Calculated properties

Task: estimate the r²SCAN result for Zr at the Y position next to a vacancy on the Y sublattice in cubic Y2O3 (-2 charge state, at the Y site coordinated by 6 O (2.28 Å) and the one coordinated by 6 O (2.25–2.33 Å)).
Answer: Bader partial charge q on one oxygen atom lying 1.5 Å from the defect center -1.39 e, Bader partial charge q on one oxygen atom lying 1.6 Å from the defect center -1.37 e, Bader partial charge q on one oxygen atom lying 2.9 Å from the defect center -1.44 e, 2-atom average of the O net atomic charge (Bader) at 3.0 Å from the defect center -1.44 e, 2-atom average of the Y net atomic charge (Bader) at 3.0 Å from the defect center 2.20 e and 2-atom average of the O net atomic charge (Bader) at 3.3 Å from the defect center -1.44 e